DFT results

* SiO2 in C2/m, Li substituting for Si (site 1 of 2), 1 in 12: hybrid DFT (HSE06) computed widest gap near the Fermi level 3.863 eV, computed gap between filled and empty levels 0.985 eV, net spin moment of the cell 1 μB, largest spin moment on one atom 0.329 μB; vs lab value: undoped SiO2 (phase not stated): band gap 8.95 eV
* Cs3ClBr2 in No. 164: GW (G0W0 from PBEsol) computed widest gap near the Fermi level 6.741 eV, computed gap between filled and empty levels 6.741 eV
* PtN2O2 in No. 166, Co-for-Pt substitution (Co_Pt), 1 in 7: DD-RSH-CAM (remark: doubtful: the run may have ended in a false, metastable or unconverged electronic or spin state) computed widest gap near the Fermi level 2.484 eV, net spin moment of the cell 1 μB, largest spin moment on one atom 2.535 μB
* AlCl3 in No. 148: RS-DDH computed widest gap near the Fermi level 8.346 eV, computed gap between filled and empty levels 8.346 eV